Rb<sub>3</sub>Ag<sub>3</sub>MgCl<sub>8</sub> in R-3m by r2SCAN+rVV10 → electron mass (in the ab plane) 0.39 m_e, electron mass (along c) 0.44 m_e
ZnFeSi4O10 in P4/ncc by r2SCAN+U → mean electron mass 0.86 m_e